{"compound": "T′-lanthanum cuprate (100) surface", "system": "slab thickness = 8.0 Å", "method": "GGA-PBE", "mean distance to the nearest neighbour [Å]": 2.157, "distance between the film's outermost nuclei [Å]": 6.148, "shortest distance between two atoms [Å]": 1.887}
{"compound": "In2AlP2As (11-20) surface", "space_group": "P3m1", "system": "slab thickness = 6.2 Å", "method": "GGA-PBE", "mean distance to the nearest neighbour [Å]": 2.477, "distance between the film's outermost nuclei [Å]": 4.961, "shortest distance between two atoms [Å]": 2.331}
{"compound": "2H β-gallium selenide", "system": "2D sheet, 1-layer-thick film", "method": "r²SCAN+D3(BJ)", "mean distance to the nearest neighbour [Å]": 2.446, "height between the outermost atoms [Å]": 4.755, "lattice constant a [Å]": 3.752}
{"compound": "Ru2PtCoAl2 (110) surface", "space_group": "P4mm", "system": "slab thickness = 6.2 Å", "method": "GGA-PBE", "mean distance to the nearest neighbour [Å]": 2.499, "distance between the film's outermost nuclei [Å]": 4.429, "shortest distance between two atoms [Å]": 2.398}
{"compound": "K3P (potassium phosphide)", "space_group": "P6_3/mmc", "system": "(0001) face, slab thickness = 4.9 Å", "method": "DFT-LDA", "mean distance to the nearest neighbour [Å]": 3.264, "distance between the film's outermost nuclei [Å]": 3.363, "shortest distance between two atoms [Å]": 3.165}
{"compound": "InGaPAs (11-20) surface", "space_group": "R3m", "system": "slab thickness = 6.2 Å", "method": "GGA-PBE", "mean distance to the nearest neighbour [Å]": 2.464, "distance between the film's outermost nuclei [Å]": 4.887, "shortest distance between two atoms [Å]": 2.376}
{"compound": "K2Na3Cl5 (100) surface", "space_group": "I4/mmm", "system": "slab thickness = 4.2 Å", "method": "GGA-PBEsol", "mean distance to the nearest neighbour [Å]": 2.740, "distance between the film's outermost nuclei [Å]": 2.483, "shortest distance between two atoms [Å]": 2.640}
{"compound": "hexagonal Li3Sb", "space_group": "P63/mmc", "system": "(0001) surface, 4.2 Å film", "method": "GGA-PBE", "mean distance to the nearest neighbour [Å]": 2.612, "distance between the film's outermost nuclei [Å]": 2.523, "shortest distance between two atoms [Å]": 2.523}